{"formula": "P substituting for Cu at the (101)[010] symmetric tilt grain boundary in θ-CuAl2", "case": "4.34 solute atoms per nm²", "xc": "r²SCAN", "remark": "a lower structure of the clean boundary exists; the solute's site lies off the boundary plane; the solute changed the boundary's structure", "minimum P-Al internuclear distance [Å]": 2.42, "minimum P-Cu internuclear distance [Å]": 2.46, "Bader charge on the phosphorus solute [e]": -2.06, "expansion normal to the boundary relative to the clean boundary [Å]": 0.48}
{"formula": "Ir-Al compound IrAl", "sg": "Pm-3m, No. 221", "case": "point defect P_i, most stable site, P next to 2 Al and 4 Ir", "xc": "r²SCAN", "remark": "the real crystal is probably full of vacancies, unlike this ideal one", "shortest phosphorus-aluminum distance [Å]": 2.11, "shortest phosphorus-iridium distance [Å]": 2.19, "d(P–nearest ideal Al site) [Å]": 1.57}